Computed values

| Compound | Symmetry | Functional | Remark | Top optical phonon [cm⁻¹] |
|---|---|---|---|---|
| W-Ir-Ti-Al compound WIrTiAl | F-43m, #216 | DFT-HSE06 | without LO-TO splitting | 330 |
| S1 Se5 W3 | P3m1, #156 | rVV10 | without LO-TO splitting | 342 |